Pb3Sn3Se2Te4 (C2/m), -3% (010) biaxial strain; PBEsol; energy relative to the unstrained cell 16.16 meV/atom; mean in-plane stress, positive in tension -2.991 GPa
CdGa4P4Se (R3m), +3.6% shear, axes [1-100] and [11-20]; r²SCAN+D3(BJ)-ATM; energy relative to the unstrained cell 4.403 meV/atom; shear stress 1.829 GPa